At the r2SCAN level, Sr2CuAl7 in P-4m2 shows an interband part of Im ε(ω) at a photon energy of 0.5 eV of 38, an interband part of Im ε(ω) at a photon energy of 0.75 eV of 38, an interband part of Im ε(ω) at a photon energy of 1 eV of 29, an interband part of Im ε(ω) at a photon energy of 1.25 eV of 24, an interband part of Im ε(ω) at a photon energy of 1.5 eV of 23 and an interband part of Im ε(ω) at a photon energy of 2 eV of 29.
At the r2SCAN level, intermetallic Zr3Co2AuAl3 in P-62m, hexagonal shows an interband part of Im ε(ω) at a photon energy of 0.5 eV of 13, an interband part of Im ε(ω) at a photon energy of 0.75 eV of 22, an interband part of Im ε(ω) at a photon energy of 1 eV of 39, an interband part of Im ε(ω) at a photon energy of 1.25 eV of 35, an interband part of Im ε(ω) at a photon energy of 1.5 eV of 34 and an interband part of Im ε(ω) at a photon energy of 2 eV of 29.
At the r2SCAN level, LiEu2H4 in I4/mmm shows an interband part of Im ε(ω) at a photon energy of 0.5 eV of 7.5, an interband part of Im ε(ω) at a photon energy of 0.75 eV of 5.9, an interband part of Im ε(ω) at a photon energy of 1 eV of 3.5, an interband part of Im ε(ω) at a photon energy of 1.25 eV of 5.6, an interband part of Im ε(ω) at a photon energy of 1.5 eV of 7.3 and an interband part of Im ε(ω) at a photon energy of 2 eV of 7.3.
According to r2SCAN, intermetallic MgAu2 in Cmcm, orthorhombic has an interband part of Im ε(ω) at a photon energy of 0.5 eV of 63, an interband part of Im ε(ω) at a photon energy of 0.75 eV of 26, an interband part of Im ε(ω) at a photon energy of 1 eV of 18, an interband part of Im ε(ω) at a photon energy of 1.25 eV of 16, an interband part of Im ε(ω) at a photon energy of 1.5 eV of 24 and an interband part of Im ε(ω) at a photon energy of 2 eV of 6.5.
At the r2SCAN level, intermetallic BaSrCa2Ni in P4/mmm, tetragonal shows an interband part of Im ε(ω) at a photon energy of 3 eV of 4.6 and an interband part of Im ε(ω) at a photon energy of 5 eV of 1.9.
At the r2SCAN level, HfPd4Al3 in R-3m shows an interband part of Im ε(ω) at a photon energy of 0.5 eV of 45, an interband part of Im ε(ω) at a photon energy of 0.75 eV of 28, an interband part of Im ε(ω) at a photon energy of 1 eV of 19, an interband part of Im ε(ω) at a photon energy of 1.25 eV of 17, an interband part of Im ε(ω) at a photon energy of 1.5 eV of 15 and an interband part of Im ε(ω) at a photon energy of 2 eV of 17.
At the r2SCAN level, intermetallic TaVW in Imma, orthorhombic shows an interband part of Im ε(ω) at a photon energy of 3 eV of 22 and an interband part of Im ε(ω) at a photon energy of 5 eV of 14.
According to r2SCAN, intermetallic La2Pt9Zn in Cmmm, orthorhombic has an interband part of Im ε(ω) at a photon energy of 3 eV of 15 and an interband part of Im ε(ω) at a photon energy of 5 eV of 7.2.
According to r2SCAN, Mg2PdAl in P63/mmc has an interband part of Im ε(ω) at a photon energy of 0.5 eV of 31, an interband part of Im ε(ω) at a photon energy of 0.75 eV of 25, an interband part of Im ε(ω) at a photon energy of 1 eV of 12, an interband part of Im ε(ω) at a photon energy of 1.25 eV of 9.9, an interband part of Im ε(ω) at a photon energy of 1.5 eV of 13 and an interband part of Im ε(ω) at a photon energy of 2 eV of 22.
At the r2SCAN level, sodium silver chloride (Na6AgCl8) in Fm-3m, cubic shows an interband part of Im ε(ω) at a photon energy of 3 eV of 1.2 and an interband part of Im ε(ω) at a photon energy of 5 eV of 0.00.
At the r2SCAN level, intermetallic Sr5In6 in P-6m2, hexagonal shows an interband part of Im ε(ω) at a photon energy of 3 eV of 9.8 and an interband part of Im ε(ω) at a photon energy of 5 eV of 4.1.
At the r2SCAN+rVV10 level, Cs3Tl2Br7 in I4/mmm shows an interband part of Im ε(ω) at a photon energy of 0.5 eV of 6.8, an interband part of Im ε(ω) at a photon energy of 0.75 eV of 0.83, an interband part of Im ε(ω) at a photon energy of 1 eV of 0.00, an interband part of Im ε(ω) at a photon energy of 1.25 eV of 0.00, an interband part of Im ε(ω) at a photon energy of 1.5 eV of 0.00 and an interband part of Im ε(ω) at a photon energy of 2 eV of 0.75.
According to r2SCAN, intermetallic Mg3Zr in Pm-3m, cubic has an interband part of Im ε(ω) at a photon energy of 0.5 eV of 43, an interband part of Im ε(ω) at a photon energy of 0.75 eV of 18, an interband part of Im ε(ω) at a photon energy of 1 eV of 35, an interband part of Im ε(ω) at a photon energy of 1.25 eV of 27, an interband part of Im ε(ω) at a photon energy of 1.5 eV of 19 and an interband part of Im ε(ω) at a photon energy of 2 eV of 13.
At the r2SCAN level, intermetallic Nb2VGa2 in P4/mbm, tetragonal shows an interband part of Im ε(ω) at a photon energy of 0.5 eV of 58, an interband part of Im ε(ω) at a photon energy of 0.75 eV of 42, an interband part of Im ε(ω) at a photon energy of 1 eV of 32, an interband part of Im ε(ω) at a photon energy of 1.25 eV of 27, an interband part of Im ε(ω) at a photon energy of 1.5 eV of 25 and an interband part of Im ε(ω) at a photon energy of 2 eV of 20.
According to r2SCAN, Sc8C3O4N in R-3m has an interband part of Im ε(ω) at a photon energy of 3 eV of 6.0 and an interband part of Im ε(ω) at a photon energy of 5 eV of 5.9.
At the r2SCAN level, yttrium aluminum germanide (Y2Al2Ge) in Cmcm, orthorhombic shows an interband part of Im ε(ω) at a photon energy of 0.5 eV of 29, an interband part of Im ε(ω) at a photon energy of 0.75 eV of 30, an interband part of Im ε(ω) at a photon energy of 1 eV of 23, an interband part of Im ε(ω) at a photon energy of 1.25 eV of 15, an interband part of Im ε(ω) at a photon energy of 1.5 eV of 17 and an interband part of Im ε(ω) at a photon energy of 2 eV of 16.
According to r2SCAN, molybdenum rhodium phosphide (MoRhP2) in P63/mmc, hexagonal has an interband part of Im ε(ω) at a photon energy of 3 eV of 17 and an interband part of Im ε(ω) at a photon energy of 5 eV of 11.
According to r2SCAN+rVV10, thallium monotelluride in I4/mcm, tetragonal has an interband part of Im ε(ω) at a photon energy of 0.5 eV of 23, an interband part of Im ε(ω) at a photon energy of 0.75 eV of 16, an interband part of Im ε(ω) at a photon energy of 1 eV of 7.9, an interband part of Im ε(ω) at a photon energy of 1.25 eV of 11, an interband part of Im ε(ω) at a photon energy of 1.5 eV of 19 and an interband part of Im ε(ω) at a photon energy of 2 eV of 20.
At the r2SCAN level, intermetallic MgAg4Ga3 in C2/m, monoclinic shows an interband part of Im ε(ω) at a photon energy of 0.5 eV of 105, an interband part of Im ε(ω) at a photon energy of 0.75 eV of 55, an interband part of Im ε(ω) at a photon energy of 1 eV of 37, an interband part of Im ε(ω) at a photon energy of 1.25 eV of 31, an interband part of Im ε(ω) at a photon energy of 1.5 eV of 17 and an interband part of Im ε(ω) at a photon energy of 2 eV of 12.
At the r2SCAN level, lanthanum platinum silicide (La2PtSi3) in Fmmm, orthorhombic shows an interband part of Im ε(ω) at a photon energy of 3 eV of 14 and an interband part of Im ε(ω) at a photon energy of 5 eV of 9.4.
According to r2SCAN, intermetallic CaCuZn in Pmma, orthorhombic has an interband part of Im ε(ω) at a photon energy of 0.5 eV of 46, an interband part of Im ε(ω) at a photon energy of 0.75 eV of 32, an interband part of Im ε(ω) at a photon energy of 1 eV of 19, an interband part of Im ε(ω) at a photon energy of 1.25 eV of 17, an interband part of Im ε(ω) at a photon energy of 1.5 eV of 13 and an interband part of Im ε(ω) at a photon energy of 2 eV of 5.4.
At the r2SCAN level, intermetallic MgIn5Sn2 in Pbam, orthorhombic shows an interband part of Im ε(ω) at a photon energy of 0.5 eV of 193, an interband part of Im ε(ω) at a photon energy of 0.75 eV of 104, an interband part of Im ε(ω) at a photon energy of 1 eV of 71, an interband part of Im ε(ω) at a photon energy of 1.25 eV of 51, an interband part of Im ε(ω) at a photon energy of 1.5 eV of 34 and an interband part of Im ε(ω) at a photon energy of 2 eV of 17.
At the r2SCAN level, intermetallic Hf2ZrGa in P4/mmm, tetragonal shows an interband part of Im ε(ω) at a photon energy of 3 eV of 16 and an interband part of Im ε(ω) at a photon energy of 5 eV of 8.5.
According to r2SCAN, Ba2GeSi in Amm2, orthorhombic has an interband part of Im ε(ω) at a photon energy of 3 eV of 14 and an interband part of Im ε(ω) at a photon energy of 5 eV of 6.3.